[rev-vdW-DF2] MoO(C6H6)(a) → Mo(C6H6)(a) + O(a) on the Mo(111) facet: Mo-O separation at the saddle point for the dissociating bond = 3.56 angstrom, abs(ν_imag) at the TS, rigid slab = 101 cm⁻¹, net Bader charge of the adsorbate at the transition state = -1.69 e, ZPE correction to Ea,fwd = -0.03 eV
[rev-vdW-DF2] fragmentation of adsorbed MoO(OH) into MoO and OH adspecies on Si-terminated t-MoSi2(112): Mo-O separation at the saddle point for the dissociating bond = 2.75 angstrom, abs(ν_imag) at the TS, rigid slab = 104 cm⁻¹, net Bader charge of the adsorbate at the transition state = -1.62 e, ZPE correction to Ea,fwd = 0.01 eV
[rev-vdW-DF2] reaction of surface-bound Mo(OH)N with one hydrogen adatom that leaves MoN and H2O adsorbed on the Mo/N-terminated (001) face of beta-phase Mo2N (remark: the program warned about an electronic state; the saddle is only one stage's, and another may be higher; DFT didn't follow the whole path): Mo-O separation at the saddle point for the dissociating bond = 3.70 angstrom, length of the forming O-H bond in the transition state = 1.00 angstrom, abs(ν_imag) at the TS, rigid slab = 90 cm⁻¹, net Bader charge of the adsorbate at the transition state = -0.55 e, ZPE correction to Ea,fwd = 0.12 eV